At the DFT-PBEsol level, intermetallic TaPd$_{2}$Au$_{6}$ (C2/m) shows an atomic volume of 16.4 Å³ per atom. At the DFT-r2SCAN level, intermetallic Y$_{2}$FeAl$_{6}$ (Fm$\bar{3}$m) (remark: doubtful) shows an isotropic aggregate V$_{S}$ of 2.994 km s⁻¹ and an elastic-constant Debye temperature T$_{D}$ of 377.4 K.